Simulation summary

compound, space group, method, result
TaW2H8, P4/mmm, DFT (r2SCAN), formation energy 0.1 eV per atom
PbBiO2Br, P3m1, DFT (r2SCAN), magnetic moment 0.0 μB per atom
hexagonal AsKZn, P63/mmc, r²SCAN+rVV10 with independent particles and HSE06's gap, electronic permittivity by independent particles 7.87; spread of the onset of absorption between polarisations 1.58 eV; limiting solar efficiency of a film 500 nm thick 31.9 %; absorption coefficient at 589 nm 12.62 per μm
SrZnGeSe4, I222, DFT (r2SCAN), density 4.75 g/cm³; energy above competing phases 5 meV/atom; cohesive energy 3.53 eV/atom
Ra2SrBr6, Immm, TASK, calculated excess of the least direct gap over the band gap in TASK 0.00 eV
orthorhombic ClIN2Zr2, Pmm2, r²SCAN+rVV10, electron effective mass 0.51 electron masses
monoclinic Ac3O6Sc, P21/c, DFT (r2SCAN), density 8.25 g/cm³; energy above competing phases 116 meV/atom; cohesive energy 6.76 eV/atom
9R-barium metagermanate, -, DFT (r2SCAN), magnetic moment 0.0 μB per atom